Crystal  Symmetry  System  Functional  Remark  Result
RuIn2  Fddd  -  r2SCAN meta-GGA  -  N(E) within ~0.2 eV of E<sub>F</sub> 0.115 states/eV per atom; G<sub>VRH</sub> 54.10 GPa; Young's modulus (Voigt–Reuss–Hill average) 142.5 GPa; Voigt-Reuss-Hill Poisson ratio ν<sub>VRH</sub> 0.317; polycrystalline longitudinal elastic wave velocity v<sub>l</sub> 4.491 km s⁻¹; v<sub>t</sub> (polycrystal) 2.325 km s⁻¹
SiSn  Pmma  +1.5% biaxial strain in the (001) plane  rVV10  doubtful  N(E) within ~0.2 eV of E<sub>F</sub> 0.065 states/eV per atom
tetragonal Fe<sub>2</sub>PtPd  #123  -  WC  -  N(E) within ~0.2 eV of E<sub>F</sub> 0.670 states/eV per atom; mean Fermi velocity ⟨v<sub>F</sub>⟩ 4.526 10⁵ m/s; spin polarization around the Fermi energy -51.00 %; largest on-site spin moment 2.887 μB
B20 PtAl  -  at a pressure of 3 GPa  DFT (PBE)  doubtful  N(E) within ~0.2 eV of E<sub>F</sub> 0.166 states/eV per atom
orthorhombic Fe<sub>7</sub>Pd  #65  -  r2SCAN meta-GGA  -  N(E) within ~0.2 eV of E<sub>F</sub> 0.689 states/eV per atom; spin polarization around the Fermi energy -62.21 %; largest on-site spin moment 2.925 μB
trigonal TiMoS<sub>2</sub>Se<sub>2</sub>  #156  -  DFT (PBE)  doubtful  N(E) within ~0.2 eV of E<sub>F</sub> 0.207 states/eV per atom
hcp Os  -  at a pressure of 7.5 GPa  LAK  -  N(E) within ~0.2 eV of E<sub>F</sub> 0.547 states/eV per atom; mean Fermi velocity ⟨v<sub>F</sub>⟩ 8.332 10⁵ m/s
orthorhombic Ta<sub>2</sub>GeTe  #44  -3% (010) biaxial strain  DFT (PBEsol)  -  N(E) within ~0.2 eV of E<sub>F</sub> 0.242 states/eV per atom; mean Fermi velocity ⟨v<sub>F</sub>⟩ 3.463 10⁵ m/s; strain energy per atom 25.68 meV/atom; mean in-plane stress σ<sub>∥</sub> (positive = tensile) -7.314 GPa
Co2Mn  I4/mcm  -  DFT (PBEsol)  -  N(E) within ~0.2 eV of E<sub>F</sub> 1.130 states/eV per atom; spin polarization around the Fermi energy 8.93 %; largest on-site spin moment 1.179 μB
trigonal Zr<sub>2</sub>AgCu<sub>3</sub>  #156  at the lattice parameters of Ti<sub>2</sub>AgCu<sub>3</sub>  DFT (PBEsol)  -  N(E) within ~0.2 eV of E<sub>F</sub> 0.489 states/eV per atom
monoclinic Bi<sub>2</sub>SbGaTe<sub>6</sub>  #8  +1.5% (100) biaxial strain  DFT-LDA  doubtful  N(E) within ~0.2 eV of E<sub>F</sub> 0.130 states/eV per atom
tetragonal ThRu<sub>2</sub>Ge<sub>2</sub>  #139  uniaxially strained by +0.8% along [110]  rev-vdW-DF2  -  N(E) within ~0.2 eV of E<sub>F</sub> 0.475 states/eV per atom
hexagonal TiReS<sub>2</sub>Se<sub>2</sub>  #187  -2.25% (0001) biaxial strain  LAK  -  N(E) within ~0.2 eV of E<sub>F</sub> 0.477 states/eV per atom; spin polarization around the Fermi energy 94.50 %
tetragonal Pb<sub>2</sub>CGe  #115  -  DFT (PBEsol)  -  N(E) within ~0.2 eV of E<sub>F</sub> 0.347 states/eV per atom; mean Fermi velocity ⟨v<sub>F</sub>⟩ 4.252 10⁵ m/s
tetragonal W<sub>2</sub>RuAl<sub>5</sub>  #123  sheared by +1.12% between the [100] and [001] axes  r2SCAN meta-GGA  -  N(E) within ~0.2 eV of E<sub>F</sub> 0.527 states/eV per atom
orthorhombic Na<sub>3</sub>ScAs<sub>2</sub>  #65  at a pressure of 2 GPa  DFT (PBE)  -  N(E) within ~0.2 eV of E<sub>F</sub> 0.324 states/eV per atom
AlB2-type TiB<sub>2</sub>  -  -  PW91  -  N(E) within ~0.2 eV of E<sub>F</sub> 0.127 states/eV per atom
trigonal W<sub>2</sub>MoCrN<sub>4</sub>  #164  uniaxially strained by -1% along [0001]  r2SCAN+rVV10  doubtful: the average over energy may be far from the value at the Fermi level itself, and can even change the other way  N(E) within ~0.2 eV of E<sub>F</sub> 0.432 states/eV per atom
SrCaRu2O6  P4/mmm  at 4 GPa  r2SCAN meta-GGA  doubtful  N(E) within ~0.2 eV of E<sub>F</sub> 0.209 states/eV per atom; largest on-site spin moment 1.080 μB
CoNiSn2  Pnnm  -  DFT (PBEsol)  -  N(E) within ~0.2 eV of E<sub>F</sub> 0.622 states/eV per atom
tetragonal Sr<sub>2</sub>MnCoO<sub>6</sub>  #123  -1% (110) biaxial strain  DFT (PBE)  -  N(E) within ~0.2 eV of E<sub>F</sub> 0.588 states/eV per atom; spin polarization around the Fermi energy 6.05 %; largest on-site spin moment 2.311 μB; strain energy per atom 2.120 meV/atom; mean in-plane stress σ<sub>∥</sub> (positive = tensile) -3.128 GPa
cubic NaBaSnBiO<sub>6</sub>  #216  -  r2SCAN meta-GGA  doubtful  N(E) within ~0.2 eV of E<sub>F</sub> 0.067 states/eV per atom
FeCoB2  P21/m  +3% uniaxial strain along [100]  DFT-LDA  -  N(E) within ~0.2 eV of E<sub>F</sub> 0.626 states/eV per atom; spin polarization around the Fermi energy -68.24 %; largest on-site spin moment 1.222 μB
V<sub>2</sub>GeO<sub>2</sub>  -  2D form  BLYP  -  N(E) within ~0.2 eV of E<sub>F</sub> 0.625 states/eV per atom; spin polarization around the Fermi energy 61.50 %; largest on-site spin moment 1.680 μB